Simulation summary

Compound; Symmetry; Functional; Result
Sr2CoO4; #59; r2SCAN+U; "mean net atomic charge of Sr from Bader analysis 1.60 e; mean net atomic charge of Co from Bader analysis 1.74 e; mean net atomic charge of O from Bader analysis -1.23 e"
BaSr4Ga2; #65; r²SCAN; mean net atomic charge of Ga from Bader analysis -1.63 e
Ni4CuZn; #65; r²SCAN; "mean net atomic charge of Ni from Bader analysis -0.06 e; mean net atomic charge of Cu from Bader analysis -0.05 e; mean net atomic charge of Zn from Bader analysis 0.28 e"
Y3Ir2PdIn3; #189; r²SCAN; "mean net atomic charge of Y from Bader analysis 1.70 e; mean net atomic charge of Ir from Bader analysis -1.94 e; mean net atomic charge of Pd from Bader analysis -1.24 e; mean net atomic charge of In from Bader analysis 0.00 e"
CeTc4P2; Cmmm; r²SCAN; "mean net atomic charge of Ce from Bader analysis 1.54 e; mean net atomic charge of Tc from Bader analysis 0.05 e; mean net atomic charge of P from Bader analysis -0.88 e"
Nb2NiSe2S4; C2/m; r2SCAN+rVV10; "mean net atomic charge of Ni from Bader analysis 0.49 e; mean net atomic charge of Nb from Bader analysis 1.81 e; mean net atomic charge of Se from Bader analysis -0.63 e; mean net atomic charge of S from Bader analysis -0.71 e"
olivine FePO4; Pnma; r2SCAN+U; "mean net atomic charge of Fe from Bader analysis 2.03 e; mean net atomic charge of P from Bader analysis 3.89 e; mean net atomic charge of O from Bader analysis -1.48 e"
NaTlCdF6; P42nm; r²SCAN; "mean net atomic charge of Na from Bader analysis 0.91 e; mean net atomic charge of Tl from Bader analysis 1.95 e; mean net atomic charge of Cd from Bader analysis 1.53 e; mean net atomic charge of F from Bader analysis -0.73 e"
LaGaAl2; #63; r²SCAN; "mean net atomic charge of La from Bader analysis 1.30 e; mean net atomic charge of Ga from Bader analysis -1.12 e; mean net atomic charge of Al from Bader analysis -0.09 e"
Y3SeS2; #164; r²SCAN; "mean net atomic charge of Y from Bader analysis 1.71 e; mean net atomic charge of Se from Bader analysis -1.61 e; mean net atomic charge of S from Bader analysis -1.76 e"
Ta2NbW3Mo6; Immm; r²SCAN; "mean net atomic charge of Ta from Bader analysis 0.70 e; mean net atomic charge of Nb from Bader analysis 0.74 e; mean net atomic charge of W from Bader analysis -0.26 e; mean net atomic charge of Mo from Bader analysis -0.23 e"
MgNbFeIr; #216; r²SCAN; "mean net atomic charge of Mg from Bader analysis 1.59 e; mean net atomic charge of Nb from Bader analysis 1.08 e; mean net atomic charge of Fe from Bader analysis -0.38 e; mean net atomic charge of Ir from Bader analysis -2.29 e"
C5H4BrNO; #33; r2SCAN+rVV10; "mean net atomic charge of C from Bader analysis 0.35 e; mean net atomic charge of H from Bader analysis 0.23 e; mean net atomic charge of O from Bader analysis -1.23 e; mean net atomic charge of N from Bader analysis -1.35 e; mean net atomic charge of Br from Bader analysis -0.07 e"
Zr2MnPd9; #123; r²SCAN; "mean net atomic charge of Zr from Bader analysis 1.81 e; mean net atomic charge of Mn from Bader analysis 0.93 e; mean net atomic charge of Pd from Bader analysis -0.51 e"
MgIn15Bi4; #123; r2SCAN+rVV10; "mean net atomic charge of Mg from Bader analysis 1.45 e; mean net atomic charge of In from Bader analysis -0.02 e; mean net atomic charge of Bi from Bader analysis -0.29 e"
Ca8Rh2Ir; #8; r²SCAN; "mean net atomic charge of Ca from Bader analysis 1.13 e; mean net atomic charge of Rh from Bader analysis -3.03 e; mean net atomic charge of Ir from Bader analysis -2.98 e"